{"formula": "CH3C(C)C(C)CH3 adsorbed on Ru(0001)", "xc": "rev-vdW-DF2", "shortest C–Ru bond length between adsorbate and surface [Å]": 2.02, "r_max(C–C), adsorbate-internal bonds [Å]": 1.50}